potassium lithium manganese sulfide (KLiMnS$_2$) (space group I$\bar{4}$m2) / PBE (remark: not the ground state) / largest spin moment on one atom: 4.086 μB